DFT results

crystal & symmetry & theory & computed VBM–CBM gap [eV] \\
\hline
K$_3$Pb$_3$Sn$_2$SiH$_3$ & P31m, No. 157 & r²SCAN+rVV10 & 0.3 \\
LiSr2MnH6 & P-3m1 & HSE06 & 3.0 \\
NaLiNb2O6 & P-31c & HSE06 & 5.6 \\
NaInSnTe4 & I-4 & HSE06 & 2.0 \\